Calculated properties

r2SCAN ΔSCF on r2SCAN+rVV10 geometries run on bare In0.5Ga0.5As(110) surface, surface As atom (bonded to Ga and As, and to Cl of the adsorbate; 0.1 Å above the adsorbate-free surface's top heavy atom) beside reacted ClF3 (split into Cl (on As and In), F (on Ga), F (on In) and F (on Ga and In)), coverage = 0.69/nm2 (remark: its lab check passed, but had no case like this; the alloy is an ordered stand-in; other products may be lower) finished: As 3d5/2 BE shift from the substrate line (initial-state part only) = 1.24 eV